Simulation summary

the reaction Ir(acac)3(g) + 6 HCHO(g) → Ir(s) + 9/2 C2H4(g) + 12 CO(g) + 15/2 H2(g) (acac: acetylacetonate) was studied in ωB97M-V with measured sublimation enthalpies (remark: this method missed its lab check), where its enthalpy of reaction at 298 K equals 7.10 eV.
the reaction 2 Co(CH2CHCH2)(CO)3(g) + 9 AlH3(N(CH3)3)(g) → Co2Al9(s) + 9 N(CH3)3(g) + 2 CH3CHCH2(g) + 6 CO(g) + 25/2 H2(g) was studied in ωB97M-V with measured sublimation enthalpies and rev-vdW-DF2's formation energy of the solid (remark: this method missed its lab check), where its enthalpy of reaction at 298 K equals -2.95 eV.
the reaction Ru(CH2CHCH2)2(cod)(g) + 14 NH3(g) → Ru(s) + 14 HCN(g) + 25 H2(g) (cod: 1,5-cyclooctadiene) was studied in ωB97M(2) with measured sublimation enthalpies (remark: the same calculation in ωB97M-V missed its lab check), where its enthalpy of reaction at 298 K equals 24.73 eV.
Within CCSD(T) with measured sublimation enthalpies and rev-vdW-DF2's formation energy of the solid, the net ALD reaction MoF₅(g) + 13/8 Si₂H₆(g) → MoSi₂(s) + 39/8 H₂(g) + 5/4 SiF₄(g) is found to have an enthalpy of reaction at 298 K of -10.21 eV.
Within ωB97M(2) with measured sublimation enthalpies, the reaction MoO2Cl2(g) + 2/3 NH3(g) → Mo(s) + 1/3 N2(g) + O2(g) + 2 HCl(g) (remark: the same calculation in ωB97M-V missed its lab check) is found to have an enthalpy of reaction at 298 K of 5.06 eV.
the reaction Rh(acac)(cod)(g) + 11/2 N2H4(g) → Rh(s) + 11 HCN(g) + 2 CO(g) + 15 H2(g) (acac: acetylacetonate, cod: 1,5-cyclooctadiene) was studied in CCSD(T) with measured sublimation enthalpies, where its enthalpy of reaction at 298 K equals 9.93 eV.
Within CCSD(T) with measured sublimation enthalpies and rev-vdW-DF2's formation energy of the solid, the reaction Nb(N(CH3)2)5(g) + 2 SiH3CH3(g) → NbSi2(s) + 5 CH3NCH2(g) + 9/2 H2(g) + 2 CH4(g) is found to have an enthalpy of reaction at 298 K of 2.87 eV.
Within ωB97M-V with measured sublimation enthalpies and rev-vdW-DF2's formation energy of the solid, the reaction Ti(C6H6)2(g) + 3 SiH3Cl(g) → TiSi2(s) + 2 C6H6(g) + SiHCl3(g) + 4 H2(g) (remark: this method missed its lab check) is found to have an enthalpy of reaction at 298 K of -2.97 eV.
the reaction of Ni(PF₃)₄(g) with 2 SiHCl₃(g) and 2 H₂(g) to give NiSi₂(s), 4 PF₃(g) and 6 HCl(g) was studied in ωB97M(2) with measured sublimation enthalpies and rev-vdW-DF2's formation energy of the solid (remark: the same calculation in ωB97M-V missed its lab check), where its enthalpy of reaction at 298 K equals 7.09 eV.
Within ωB97M-V with measured sublimation enthalpies and rev-vdW-DF2's formation energy of the solid, the reaction Ti(C6H6)2(g) + 3 AlH3(N(CH3)3)(g) → Al3Ti(s) + C6H6(g) + 3 N(CH3)3(g) + 9/4 C2H4(g) + 3/2 CH4(g) (remark: this method missed its lab check) is found to have an enthalpy of reaction at 298 K of -2.79 eV.
Within ωB97M-V with measured sublimation enthalpies and rev-vdW-DF2's formation energy of the solid, the reaction Ru(EtCp)2(g) + 1/2 [AlH(CH3)2]3(g) → RuAl(s) + 1/2 Al(CH3)3(g) + 2 cyclo[C(CHCH3)CHCHCHCH](g) + H2(g) + 3/2 CH4(g) (remark: this method missed its lab check) is found to have an enthalpy of reaction at 298 K of 1.07 eV.
Within ωB97M-V with measured sublimation enthalpies and rev-vdW-DF2's formation energy of the solid, the reaction W(C6H6)2(g) + 4 SiH3Cl(g) → WSi2(s) + 2 SiCl2(g) + 6 C2H2(g) + 6 H2(g) (remark: this method missed its lab check) is found to have an enthalpy of reaction at 298 K of 11.65 eV.